Computed values

β-Si$_{3}$N$_{4}$(10-10) surface with 4.5 NH$_{2}$ and 4.5 NH groups per nm², etch step (*N)2SiF2 + HF(g) + NH3(g) → (*N)SiF3 + *NH + NH3(g) (HF breaking the Si-N back bond, with NH3 as the proton's relay; once the site has reacted with 1 HF), lateral cell area of 1.32 nm² by ωB97M-V//r2SCAN+rVV10 (remark: not checked against measurements) -> ΔE$_{co}$-ads of the two molecules prior to reaction (negative means binding) -1.30 eV, energy of reaction between the separated reactants and the separated products -1.03 eV, ΔE from separated reactants to adsorbed products, prior to desorption -1.40 eV, desorption energy (E$_{des}$) of the gas-phase product 0.38 eV
gas-phase dissociative electron attachment e⁻ + GaMe2(dmae) → GaMe2 + dmae⁻, dmae: 2-dimethylaminoethoxo by r2SCAN-D4//ωB97X-D3(BJ) (remark: not checked against measurements) -> thermochemical threshold at 0 K 2.83 eV
gas-phase dissociative ionization e⁻ + RhCp(CO)(SMe2) → Rh(CO)(SMe2) + Cp⁺ + 2 e⁻ by r2SCAN-D4//ωB97X-D3(BJ) (remark: not checked against measurements) -> thermochemical threshold at 0 K 11.64 eV
gaseous butylamine (BuNH2), C atom (bonded to 2 H, N and C), free gas-phase molecule by r2SCAN+rVV10 -> bond distance R(C–H) 1.09 Å, bond distance R(C–N) 1.46 Å, length of the C–C bond 1.53 Å
H interstitial in amorphous In-Ga-Zn-O (In:Ga:Zn = 1:1:4), realization no. 4 of the 156-atom cell by DD-PBE0 + transition-state theory with r2SCAN prefactors (remark: a learned potential made the glass; the activation energy is too high, to judge by measurements) -> log10 of the effective defect diffusivity in cm²/s at 100 °C, Fermi level at the conduction band minimum, including trapping at charge -1 -26.4, log10 of the effective defect diffusivity in cm²/s at 200 °C, Fermi level at the conduction band minimum, including trapping at charge -1 -21.0, log10 of the effective defect diffusivity in cm²/s at 300 °C, Fermi level at the conduction band minimum, including trapping at charge -1 -17.4, log10 of the effective defect diffusivity in cm²/s at 400 °C, Fermi level at the conduction band minimum, including trapping at charge -1 -14.9
the gas-phase reaction In(allyl)Cl2 → InCl2 + allyl by ωB97M(2)//PBE0-D3(BJ) (remark: not checked against measurements) -> BDE at 298 K 199.9 kJ/mol
reaction NbH3(Cp)* → NbH3* + (Cp)* on Si-terminated NbSi2(10-12) by RPBE//rev-vdW-DF2 (remark: this method puts whole depositions too far uphill; the surface itself rearranges) -> ΔE$_{r}$ (each adsorbed species calculated separately) 1.72 eV
pristine Mo(110), reaction C4H7O* → C3H7* + CO* at a full inhibitor layer of butanoic acid (bound by nPrCOOH → C4H7O* + O* + ½ H2; 3.9 per nm²), lateral cell area: 1.54 nm² by RPBE//r2SCAN+rVV10 (remark: r2SCAN+rVV10 missed its lab check on layers' densities and losses) -> E$_{a}$ 1.57 eV
gaseous W(OMe)2, name: dimethoxotungsten by ωB97M-V//ωB97X-D3(BJ) (remark: not checked against measurements; a ground state's spin is unsure) -> vertical ionization potential 6.81 eV, ionization energy (adiabatic) 6.76 eV
c-Si, tungsten interstitial ($\mathrm{W_{i}}$), charge +1, spin 1/2, about C3v symmetry, nucleus: Si with 4 Si at 2.35 to 2.37 Å, 5.93 Å from the atom with the most spin, mean of 3 alike by HSE (remark: sensitive to the k-mesh; the isotropic part lacks core polarization) -> ²⁹Si A-tensor principal component of least magnitude -6.22 MHz, middle principal silicon-29 HFC value by magnitude -6.25 MHz, ²⁹Si HF tensor principal value A$_{ii}$ (largest in magnitude) -9.18 MHz
amorphous SiO2 with 4.1 OH per nm², Cl atom (in AlCl2; bonded to Al; accepting 2 H bonds from O) of the adsorbed product of the step O-H* + AlCl3 → O-AlCl2* + HCl, coverage 0.69 per nm² by PBEsol ΔSCF on r2SCAN+rVV10 geometries (remark: not checked against measurements; one small patch, and a learned potential made the glass; the surface is metastable, as it has a lower form; the product may have lower forms) -> Cl 2p3/2 binding energy shift relative to Cl bonded to Al in gas-phase AlCl$_{3}$ -0.97 eV
gaseous SnHCl2, name: dichlorohydridotin by ωB97M-V without VV10//ωB97X-D3(BJ) (remark: not checked against measurements) -> average static electronic dipole polarizability 10.5 Å³
bare Ru(0001) surface, C atom (in C14H16Ru; bonded to H, 2 C and Ru; one of 5 alike) of reacted Ru(EtCp)2 (split into C14H16Ru (on Ru) and 2 × H (on Ru)), 0.99 nm⁻² coverage by RPBE ΔSCF on r2SCAN+rVV10 geometries (remark: its lab check passed, but had no case like this; other products may be lower) -> binding energy E$_{b}$ of the carbon 1s level with respect to the Fermi energy after calibration to one experimental line 284.32 eV
clean Ge-terminated Si(001)-(2×1), reaction GeH4(g) → GeH3* + H* (dissociative adsorption) at the two atoms of one dimer (bare Ge and bare Ge), 2.36 nm² slab cell by r2SCAN+rVV10 (remark: not checked against measurements) -> adsorption energy before reaction (negative if bound) -0.38 eV, energy of the product relative to the separated reactants -1.73 eV
the reaction HCN* → CN* + H* on Al/Ni-terminated NiAl(110) precovered with 7.5 Al(CH3) per nm², 0.94 nm² cell by harmonic transition-state theory on r2SCAN+rVV10//rev-vdW-DF2 (remark: the same calculation in rev-vdW-DF2 missed its lab check on clean surfaces' barriers; an adsorbed state may be short-lived; the barrier may be too high, as the path starts above the reactants' lowest state; the saddle has no imaginary mode on a rigid slab; the layer rearranges into a higher form than its reference, and a lower one may exist; may be too fast, as any rise to the separated fragments isn't counted) -> log10 of the forward rate coefficient in s⁻¹ at 200 °C -7.3, log10 of the forward rate coefficient in s⁻¹ at 300 °C -3.6, log10 of the forward rate coefficient in s⁻¹ at 400 °C -1.0
free-standing β-Ga$_{2}$O$_{3}$ (-201) slab (C2/m phase) with 6 cation layers, indexed using lattice parameters 12.2, 3.0 and 5.8 Å, 2×1 simulation cell, 2 HCl per 45 Å² added to each of the two surfaces by r2SCAN+rVV10 (remark: not checked against measurements; sensitive to the arrangement of H) -> abs(E$_{vac}$(top face) − E$_{vac}$(bottom face)) 0.00 eV, ionisation energy change ΔIE from the bare film (bulk band-edge reference, two-face average) 0.36 eV
amorphous Ga-Zn oxide (Ga:Zn = 1:5), O atom (bonded to 1 Ga and 3 Zn at 1.88 to 2.04 Å), defect-free, quenched sample 1 by LAK on r2SCAN geometries (remark: such values missed their lab check; a learned potential made the glass) -> ¹⁷O QCC (C_Q) 2.81 MHz
amorphous In-Ga-Zn oxide (In:Ga:Zn = 3:1:2), Zn atom (bonded to 4 O; 3.05 Å from the defect) at an O vacancy holding one H (charge -1; as H on metal; the missing O was bonded to 2 In and 2 Zn; nearest metals In at 1.3 Å, In at 1.7 Å, In at 2.8 Å, Zn at 3.8 Å and Ga at 3.8 Å) by HSE06 on r2SCAN geometries (remark: such values missed their lab check; a learned potential made the glass; metals trap two of the electrons, and in HSE06 such forms are almost never as stable as charge +1) -> ⁶⁷Zn NMR quadrupolar coupling parameter C_Q 16.2 MHz
Mo_4/TiN(111)-Ti (clean surface, Ti-terminated), lowest-energy structure found, unreacted with the surface by GGA-PBEsol (remark: the same calculation in r2SCAN+rVV10 missed its lab check; includes a change of the slab's own moment; the slab's magnetism may be an artefact) -> E$_{form}$ per atom (vs. bulk metal) 1.05 eV, energy released per atom on forming the adsorbed cluster from free gas-phase atoms (positive if exothermic) 6.07 eV, energy cost of dividing into two surface-bound clusters with 2 and 2 atoms 0.86 eV
gaseous SnMeBr2, name: dibromo(methyl)tin by ωB97M-V without VV10//ωB97X-D3(BJ) (remark: not checked against measurements) -> average static electronic dipole polarizability 15.3 Å³
perovskite polymorph of SmScO$_{3}$, orthorhombic Pnma, zero stress by r2SCAN+rVV10 (remark: not checked against measurements; 4f levels left out) -> O character of the VBM 0.96, Sc contribution to the conduction band minimum 0.80, Sm contribution to the conduction band minimum 0.11, O contribution to the conduction band minimum 0.09
the gas-phase dissociation SiMe2Cl2⁻ → SiMe2Cl + Cl⁻ by ωB97M-V//ωB97X-D3(BJ) (remark: not checked against measurements; the ion is at best metastable) -> dissociation energy at 0 K 1.25 eV
O–P bond scission of PO* to O* + P* over the Co/Si termination of CoSi(100) by rev-vdW-DF2 (remark: not checked against measurements) -> ΔE$_{r}$ (each adsorbed species calculated separately) -0.23 eV
Si$_{3}$N$_{4}$/GaN stack with interfaces on the polar GaN faces, N vacancy (charge 0; spin moment 1 μB; 5.1 Å into the amorphous Si3N4 from the interface at the Ga face (0001) of GaN; nearest its centre are Si at 1.4 Å, Si at 2.0 Å and N at 2.6 Å) in a stack by PBEsol on HSE06 geometries (remark: atoms' shifts narrowly missed their lab check; one small model of the interface; includes a wider rearrangement of the stack; atoms move off their sites) -> initial-state N 1s binding-energy shift caused by the defect (one atom 3.1 Å from the defect's centre, the 4th highest in value of 4 sorts there) -0.37 eV, initial-state N 1s BE shift due to the defect for the atom with the 3rd highest of 4 distinct values 3.1 Å from its center -0.18 eV, defect-induced ΔE$_{B}$(N 1s) (initial state, one atom 3.1 Å from the defect center, 2nd highest of 4 distinct values there) 0.13 eV, initial-state contribution to the defect-induced N 1s binding-energy shift ΔE$_{B}$ of an individual atom 3.1 Å from the defect center (algebraically largest of 4 distinct shifts at that distance) 0.20 eV, defect-induced Si 2p BE shift without final-state effects (one atom 3.1 Å from the defect center, lower signed value of the 2 site types there) -0.89 eV, defect-induced initial-state Si 2p binding-energy shift for one atom 3.1 Å from the defect center (higher-valued of 2 site types at that distance) -0.26 eV